Relaxed structures from a DFT study of the reaction As2(g) → As2* (adsorption of a growth species) on clean AlAs(001)-c(4×4)β

They can include metastable forms and reference structures, such as a clean host or a free molecule. Learned potentials proposed many of the starting structures, and made any amorphous part.

A slab (Al24As40H12), relaxed in r2SCAN+rVV10 with the first 28 atoms held:
76
Lattice="11.331 0 0 0 11.331 0 0 0 25" pbc="T T F"
H 0.594 0.594 6
H 6.259 0.594 6
H 2.239 2.239 6
H 7.904 2.239 6
H 5.072 5.072 6
H 10.737 5.072 6
H 0.594 6.259 6
H 6.259 6.259 6
H 2.239 7.904 6
H 7.904 7.904 6
H 5.072 10.737 6
H 10.737 10.737 6
As 1.416 1.416 6.994
As 7.082 1.416 6.994
As 4.249 4.249 6.994
As 9.915 4.249 6.994
As 1.416 7.082 6.994
As 7.082 7.082 6.994
As 4.249 9.915 6.994
As 9.915 9.915 6.994
Al 2.833 0 8.41
Al 8.498 0 8.41
Al 0 2.833 8.41
Al 5.665 2.833 8.41
Al 2.833 5.665 8.41
Al 8.498 5.665 8.41
Al 0 8.498 8.41
Al 5.665 8.498 8.41
As 9.892 1.445 9.812
As 4.245 1.468 9.833
As 7.087 4.239 9.83
As 1.476 4.252 9.821
As 9.898 7.127 9.821
As 1.456 9.872 9.822
As 7.123 9.906 9.826
As 4.235 7.099 9.855
Al 5.695 0.026 11.213
Al 8.526 2.874 11.243
Al 0.066 5.732 11.184
Al 0.01 11.327 11.17
Al 2.959 2.972 11.286
Al 5.677 5.665 11.28
Al 2.879 8.54 11.306
Al 8.537 8.54 11.283
As 1.499 1.434 12.475
As 9.975 4.309 12.54
As 7.095 1.47 12.676
As 1.403 7.138 12.733
As 7.113 7.091 12.657
As 4.331 9.942 12.652
As 9.94 9.976 12.689
As 4.304 4.329 12.881
Al 0.035 2.802 13.805
Al 3.027 0.215 13.938
Al 8.719 5.801 13.994
Al 5.633 8.442 14.103
Al 8.335 11.212 14.076
Al 11.282 8.566 14.173
Al 5.739 2.797 14.256
Al 2.88 5.875 14.255
As 9.976 1.37 15.229
As 1.535 10.194 15.312
As 1.317 4.078 15.41
As 7.471 4.288 15.455
As 4.207 1.476 15.645
As 10.142 6.94 15.584
As 7.061 9.742 15.578
As 4.284 7.211 15.759
As 0.245 0.404 16.801
As 9.034 2.942 16.835
As 3.247 9.19 16.81
As 5.203 10.878 16.804
As 8.367 7.697 17.041
As 6.926 5.849 17.24
As 1.575 2.495 17.255
As 11.094 4.292 17.271

A slab (Al24As40H12), relaxed in r2SCAN+rVV10 with the first 28 atoms held:
76
Lattice="11.331 0 0 0 11.331 0 0 0 25" pbc="T T F"
H 0.594 0.594 6
H 6.259 0.594 6
H 2.239 2.239 6
H 7.904 2.239 6
H 5.072 5.072 6
H 10.737 5.072 6
H 0.594 6.259 6
H 6.259 6.259 6
H 2.239 7.904 6
H 7.904 7.904 6
H 5.072 10.737 6
H 10.737 10.737 6
As 1.416 1.416 6.994
As 7.082 1.416 6.994
As 4.249 4.249 6.994
As 9.915 4.249 6.994
As 1.416 7.082 6.994
As 7.082 7.082 6.994
As 4.249 9.915 6.994
As 9.915 9.915 6.994
Al 2.833 0 8.41
Al 8.498 0 8.41
Al 0 2.833 8.41
Al 5.665 2.833 8.41
Al 2.833 5.665 8.41
Al 8.498 5.665 8.41
Al 0 8.498 8.41
Al 5.665 8.498 8.41
As 4.267 1.448 9.828
As 9.875 1.43 9.817
As 1.46 4.242 9.811
As 7.107 4.228 9.832
As 4.23 7.114 9.822
As 9.899 7.146 9.826
As 1.444 9.891 9.83
As 7.127 9.914 9.856
Al 2.925 2.913 11.237
Al 0.048 5.724 11.172
Al 5.703 5.715 11.213
Al 11.286 11.303 11.205
Al 5.716 0.055 11.266
Al 8.502 2.824 11.274
Al 2.914 8.571 11.278
Al 8.583 8.579 11.321
As 1.443 1.422 12.472
As 9.946 4.301 12.521
As 7.115 7.139 12.631
As 4.315 4.315 12.697
As 1.459 7.127 12.655
As 4.326 9.975 12.678
As 7.107 1.449 12.812
As 9.967 9.961 12.842
Al 0.086 2.899 13.807
Al 8.412 5.535 13.948
Al 2.681 11.261 13.947
Al 3.036 5.888 14.068
Al 5.832 8.649 14.105
Al 5.686 2.959 14.215
Al 0.138 8.505 14.208
Al 8.428 11.269 14.308
As 1.491 4.318 15.233
As 3.967 1.453 15.348
As 9.938 6.814 15.35
As 10.129 1.631 15.417
As 4.442 7.283 15.544
As 7.261 4.207 15.617
As 1.378 10.079 15.615
As 7.057 9.884 15.866
As 2.439 2.746 16.825
As 11.238 5.272 16.809
As 6.352 6.107 16.856
As 8.273 7.706 16.869
As 3.284 9.193 16.859
As 4.88 11.116 16.852
As 0.367 1.406 17.276
As 9.898 3.204 17.267

A slab (Al24As40H12), relaxed in r2SCAN+rVV10 with the first 28 atoms held:
76
Lattice="11.331 0 0 0 11.331 0 0 0 25" pbc="T T F"
H 0.594 0.594 6
H 6.259 0.594 6
H 2.239 2.239 6
H 7.904 2.239 6
H 5.072 5.072 6
H 10.737 5.072 6
H 0.594 6.259 6
H 6.259 6.259 6
H 2.239 7.904 6
H 7.904 7.904 6
H 5.072 10.737 6
H 10.737 10.737 6
As 1.416 1.416 6.994
As 7.082 1.416 6.994
As 4.249 4.249 6.994
As 9.915 4.249 6.994
As 1.416 7.082 6.994
As 7.082 7.082 6.994
As 4.249 9.915 6.994
As 9.915 9.915 6.994
Al 2.833 0 8.41
Al 8.498 0 8.41
Al 0 2.833 8.41
Al 5.665 2.833 8.41
Al 2.833 5.665 8.41
Al 8.498 5.665 8.41
Al 0 8.498 8.41
Al 5.665 8.498 8.41
As 9.884 1.438 9.828
As 4.251 1.466 9.828
As 7.103 4.219 9.828
As 1.466 4.251 9.829
As 4.22 7.103 9.828
As 9.915 7.133 9.828
As 1.438 9.884 9.827
As 7.133 9.915 9.829
Al 5.729 0.062 11.213
Al 0.061 5.729 11.214
Al 5.661 5.659 11.214
Al 11.323 11.323 11.211
Al 2.929 2.929 11.276
Al 8.526 2.862 11.281
Al 2.86 8.525 11.28
Al 8.591 8.591 11.28
As 1.45 1.448 12.515
As 7.116 7.11 12.526
As 9.968 4.311 12.571
As 4.306 9.971 12.567
As 7.114 1.45 12.765
As 4.307 4.305 12.802
As 1.448 7.115 12.764
As 9.971 9.969 12.802
Al 2.866 0.052 13.905
Al 0.054 2.867 13.899
Al 8.532 5.718 13.924
Al 5.714 8.528 13.908
Al 8.531 0.047 14.239
Al 5.721 2.873 14.245
Al 2.871 5.718 14.239
Al 0.044 8.528 14.244
As 4.163 1.344 15.496
As 10.079 1.585 15.49
As 1.347 4.16 15.492
As 7.255 4.405 15.517
As 9.83 7.01 15.517
As 4.404 7.255 15.504
As 7.002 9.83 15.498
As 1.582 10.077 15.495
As 0.555 0.56 16.842
As 10.877 5.181 16.839
As 6.214 6.228 16.847
As 5.186 10.862 16.837
As 2.358 2.356 16.856
As 9.082 3.382 16.854
As 8.008 8.032 16.861
As 3.384 9.069 16.851

A slab (Al24As40H12), relaxed in r2SCAN+rVV10 with the first 28 atoms held:
76
Lattice="11.331 0 0 0 11.331 0 0 0 25" pbc="T T F"
H 0.594 0.594 6
H 6.259 0.594 6
H 2.239 2.239 6
H 7.904 2.239 6
H 5.072 5.072 6
H 10.737 5.072 6
H 0.594 6.259 6
H 6.259 6.259 6
H 2.239 7.904 6
H 7.904 7.904 6
H 5.072 10.737 6
H 10.737 10.737 6
As 1.416 1.416 6.994
As 7.082 1.416 6.994
As 4.249 4.249 6.994
As 9.915 4.249 6.994
As 1.416 7.082 6.994
As 7.082 7.082 6.994
As 4.249 9.915 6.994
As 9.915 9.915 6.994
Al 2.833 0 8.41
Al 8.498 0 8.41
Al 0 2.833 8.41
Al 5.665 2.833 8.41
Al 2.833 5.665 8.41
Al 8.498 5.665 8.41
Al 0 8.498 8.41
Al 5.665 8.498 8.41
As 9.905 1.44 9.833
As 4.229 1.476 9.837
As 1.482 4.221 9.831
As 7.122 4.194 9.838
As 4.216 7.107 9.831
As 9.921 7.121 9.809
As 1.424 9.918 9.825
As 7.107 9.933 9.815
Al 5.719 0.085 11.22
Al 5.621 5.6 11.192
Al 0.054 5.694 11.179
Al 8.619 8.632 11.211
Al 0.036 0.053 11.255
Al 8.542 2.828 11.313
Al 2.903 2.896 11.34
Al 2.852 8.562 11.253
As 7.115 7.111 12.389
As 10.03 4.264 12.604
As 4.215 10.058 12.587
As 1.441 1.474 12.709
As 1.453 7.097 12.664
As 9.989 9.995 12.741
As 7.187 1.355 12.759
As 4.305 4.258 12.85
Al 5.67 8.512 13.703
Al 8.529 5.736 13.775
Al 2.958 0.173 14.144
Al 0.142 2.999 14.148
Al 0.121 8.576 14.106
Al 5.688 2.655 14.213
Al 2.7 5.625 14.2
Al 8.717 0.036 14.371
As 9.789 7.137 15.304
As 4.411 7.175 15.276
As 6.985 9.793 15.258
As 7.194 4.459 15.35
As 1.667 9.893 15.525
As 9.832 1.865 15.587
As 4.246 1.42 15.789
As 1.4 4.292 15.788
As 6.185 6.245 16.74
As 7.995 8.086 16.749
As 10.826 5.502 16.836
As 3.535 8.893 16.79
As 5.323 10.75 16.802
As 9.847 11.042 16.803
As 8.955 3.736 16.911
As 0.607 10.434 17.613

A slab (Al24As40H12), relaxed in r2SCAN+rVV10 with the first 28 atoms held:
76
Lattice="11.331 0 0 0 11.331 0 0 0 25" pbc="T T F"
H 0.594 0.594 6
H 6.259 0.594 6
H 2.239 2.239 6
H 7.904 2.239 6
H 5.072 5.072 6
H 10.737 5.072 6
H 0.594 6.259 6
H 6.259 6.259 6
H 2.239 7.904 6
H 7.904 7.904 6
H 5.072 10.737 6
H 10.737 10.737 6
As 1.416 1.416 6.994
As 7.082 1.416 6.994
As 4.249 4.249 6.994
As 9.915 4.249 6.994
As 1.416 7.082 6.994
As 7.082 7.082 6.994
As 4.249 9.915 6.994
As 9.915 9.915 6.994
Al 2.833 0 8.41
Al 8.498 0 8.41
Al 0 2.833 8.41
Al 5.665 2.833 8.41
Al 2.833 5.665 8.41
Al 8.498 5.665 8.41
Al 0 8.498 8.41
Al 5.665 8.498 8.41
As 9.896 1.45 9.827
As 4.225 1.476 9.826
As 1.472 4.231 9.83
As 7.115 4.216 9.827
As 4.22 7.103 9.83
As 9.928 7.112 9.831
As 1.426 9.909 9.818
As 7.128 9.913 9.826
Al 0.014 0.032 11.233
Al 5.695 0.057 11.187
Al 5.651 5.634 11.203
Al 0.064 5.686 11.223
Al 2.887 2.894 11.317
Al 8.568 2.894 11.289
Al 2.848 8.547 11.252
Al 8.621 8.606 11.261
As 7.16 7.07 12.471
As 1.455 1.427 12.645
As 4.25 10.006 12.572
As 7.1 1.467 12.663
As 10.044 4.261 12.67
As 1.405 7.16 12.697
As 4.278 4.284 12.806
As 9.987 10.004 12.767
Al 5.721 8.516 13.747
Al 8.658 5.817 13.925
Al 8.573 0.168 14.136
Al 11.306 2.709 14.114
Al 2.783 5.746 14.13
Al 2.83 11.312 14.086
Al 5.678 2.764 14.191
Al 0.077 8.6 14.245
As 7.26 4.394 15.344
As 4.442 7.196 15.337
As 7.021 9.85 15.284
As 1.348 4.255 15.532
As 9.92 7.086 15.538
As 4.209 1.344 15.58
As 10.021 1.367 15.684
As 1.519 10.028 15.681
As 8.037 8.095 16.729
As 6.257 6.214 16.76
As 3.433 8.967 16.791
As 5.27 10.8 16.767
As 8.884 3.19 16.873
As 2.652 3.259 17.329
As 10.913 4.605 17.29
As 0.703 2.777 18.48

A slab (Al24As40H12), relaxed in r2SCAN+rVV10 with the first 28 atoms held:
76
Lattice="11.331 0 0 0 11.331 0 0 0 25" pbc="T T F"
H 0.594 0.594 6
H 6.259 0.594 6
H 2.239 2.239 6
H 7.904 2.239 6
H 5.072 5.072 6
H 10.737 5.072 6
H 0.594 6.259 6
H 6.259 6.259 6
H 2.239 7.904 6
H 7.904 7.904 6
H 5.072 10.737 6
H 10.737 10.737 6
As 1.416 1.416 6.994
As 7.082 1.416 6.994
As 4.249 4.249 6.994
As 9.915 4.249 6.994
As 1.416 7.082 6.994
As 7.082 7.082 6.994
As 4.249 9.915 6.994
As 9.915 9.915 6.994
Al 2.833 0 8.41
Al 8.498 0 8.41
Al 0 2.833 8.41
Al 5.665 2.833 8.41
Al 2.833 5.665 8.41
Al 8.498 5.665 8.41
Al 0 8.498 8.41
Al 5.665 8.498 8.41
As 4.252 1.475 9.821
As 9.872 1.455 9.821
As 1.469 4.245 9.833
As 4.238 7.087 9.829
As 9.906 7.122 9.826
As 1.446 9.892 9.813
As 7.128 9.897 9.82
As 7.099 4.235 9.855
Al 11.328 0.01 11.171
Al 5.732 0.066 11.184
Al 0.027 5.695 11.213
Al 2.874 8.525 11.244
Al 8.54 2.878 11.306
Al 2.972 2.959 11.286
Al 5.664 5.677 11.279
Al 8.541 8.537 11.283
As 1.434 1.5 12.475
As 4.311 9.974 12.54
As 7.138 1.403 12.732
As 9.942 4.33 12.651
As 1.47 7.094 12.677
As 7.091 7.113 12.655
As 9.976 9.94 12.689
As 4.329 4.304 12.881
Al 2.803 0.034 13.803
Al 0.215 3.027 13.941
Al 5.803 8.718 13.995
Al 8.439 5.631 14.099
Al 11.212 8.336 14.076
Al 8.566 11.283 14.173
Al 5.875 2.881 14.254
Al 2.798 5.739 14.258
As 1.372 9.974 15.228
As 10.196 1.533 15.313
As 4.078 1.317 15.407
As 4.294 7.467 15.458
As 1.474 4.211 15.647
As 9.738 7.06 15.572
As 6.943 10.14 15.586
As 7.21 4.285 15.758
As 0.406 0.242 16.799
As 9.19 3.246 16.808
As 10.873 5.206 16.804
As 2.948 9.032 16.833
As 7.707 8.365 17.04
As 2.5 1.569 17.256
As 5.849 6.937 17.252
As 4.299 11.091 17.265

A slab (Al24As40H12), relaxed in r2SCAN+rVV10 with the first 28 atoms held:
76
Lattice="11.331 0 0 0 11.331 0 0 0 25" pbc="T T F"
H 0.594 0.594 6
H 6.259 0.594 6
H 2.239 2.239 6
H 7.904 2.239 6
H 5.072 5.072 6
H 10.737 5.072 6
H 0.594 6.259 6
H 6.259 6.259 6
H 2.239 7.904 6
H 7.904 7.904 6
H 5.072 10.737 6
H 10.737 10.737 6
As 1.416 1.416 6.994
As 7.082 1.416 6.994
As 4.249 4.249 6.994
As 9.915 4.249 6.994
As 1.416 7.082 6.994
As 7.082 7.082 6.994
As 4.249 9.915 6.994
As 9.915 9.915 6.994
Al 2.833 0 8.41
Al 8.498 0 8.41
Al 0 2.833 8.41
Al 5.665 2.833 8.41
Al 2.833 5.665 8.41
Al 8.498 5.665 8.41
Al 0 8.498 8.41
Al 5.665 8.498 8.41
As 9.904 1.439 9.834
As 4.234 1.469 9.826
As 1.468 4.234 9.826
As 7.103 4.224 9.829
As 4.224 7.103 9.829
As 9.91 7.128 9.817
As 1.439 9.904 9.834
As 7.128 9.91 9.817
Al 0.033 0.032 11.248
Al 5.699 0.036 11.188
Al 5.621 5.621 11.228
Al 0.036 5.699 11.188
Al 2.917 2.917 11.307
Al 8.558 2.887 11.271
Al 2.887 8.558 11.271
Al 8.602 8.602 11.26
As 7.106 7.106 12.472
As 1.468 1.468 12.63
As 7.096 1.457 12.643
As 9.992 4.3 12.632
As 1.457 7.097 12.643
As 4.3 9.992 12.632
As 9.985 9.985 12.781
As 4.277 4.277 12.851
Al 8.48 5.728 13.9
Al 5.728 8.48 13.9
Al 2.968 0.148 14.055
Al 8.497 0.114 14.119
Al 0.148 2.968 14.054
Al 0.113 8.497 14.119
Al 5.648 2.679 14.218
Al 2.679 5.648 14.218
As 9.991 1.58 15.433
As 7.116 4.361 15.374
As 4.362 7.116 15.374
As 9.827 7.112 15.389
As 7.112 9.828 15.388
As 1.58 9.991 15.433
As 4.194 1.404 15.741
As 1.404 4.194 15.741
As 8.98 3.433 16.802
As 10.79 5.287 16.8
As 3.434 8.98 16.801
As 5.288 10.79 16.801
As 5.933 5.933 16.886
As 8.473 8.473 17.038
As 0.097 0.097 17.073
As 9.983 9.983 18.163

A slab (Al24As40H12), relaxed in r2SCAN+rVV10 with the first 28 atoms held:
76
Lattice="11.331 0 0 0 11.331 0 0 0 25" pbc="T T F"
H 0.594 0.594 6
H 6.259 0.594 6
H 2.239 2.239 6
H 7.904 2.239 6
H 5.072 5.072 6
H 10.737 5.072 6
H 0.594 6.259 6
H 6.259 6.259 6
H 2.239 7.904 6
H 7.904 7.904 6
H 5.072 10.737 6
H 10.737 10.737 6
As 1.416 1.416 6.994
As 7.082 1.416 6.994
As 4.249 4.249 6.994
As 9.915 4.249 6.994
As 1.416 7.082 6.994
As 7.082 7.082 6.994
As 4.249 9.915 6.994
As 9.915 9.915 6.994
Al 2.833 0 8.41
Al 8.498 0 8.41
Al 0 2.833 8.41
Al 5.665 2.833 8.41
Al 2.833 5.665 8.41
Al 8.498 5.665 8.41
Al 0 8.498 8.41
Al 5.665 8.498 8.41
As 4.246 1.456 9.83
As 9.869 1.45 9.836
As 1.487 4.217 9.823
As 7.116 4.22 9.82
As 4.238 7.091 9.814
As 9.915 7.134 9.829
As 1.429 9.9 9.824
As 7.112 9.945 9.842
Al 11.303 0.002 11.222
Al 5.67 5.641 11.2
Al 0.065 5.687 11.171
Al 2.877 8.525 11.231
Al 5.71 0.09 11.264
Al 2.921 2.88 11.305
Al 8.496 2.861 11.31
Al 8.623 8.654 11.263
As 7.146 7.144 12.463
As 1.427 1.408 12.583
As 10.031 4.257 12.58
As 4.27 9.955 12.591
As 1.439 7.116 12.655
As 7.02 1.545 12.8
As 4.33 4.27 12.768
As 9.966 10.012 12.848
Al 8.705 5.867 13.79
Al 5.78 8.556 13.871
Al 11.301 2.742 14.025
Al 2.622 11.117 13.967
Al 2.857 5.708 14.078
Al 8.574 0.278 14.217
Al 0.203 8.591 14.195
Al 5.624 2.959 14.459
As 4.093 1.131 15.337
As 7.439 4.497 15.278
As 4.438 7.162 15.333
As 1.41 4.188 15.39
As 9.954 7.119 15.423
As 7.06 9.933 15.406
As 10.101 1.499 15.725
As 1.455 9.973 15.753
As 7.986 8.015 16.719
As 9.095 3.502 16.791
As 4.981 3.595 16.805
As 10.968 5.262 16.796
As 6.066 5.951 16.793
As 3.402 8.875 16.805
As 5.135 10.775 16.817
As 2.771 2.617 16.895
